1. Sr₂GeO₄ (space group No. 11): r2SCAN crystal density 4.702 g/cm^3, mean nearest-neighbour (NN) spacing 1.964 Å, a-axis length 5.732 Å, lattice parameter b 5.858 Å, lattice parameter c 6.950 Å, lattice angle β of the conventional cell 109.3 degrees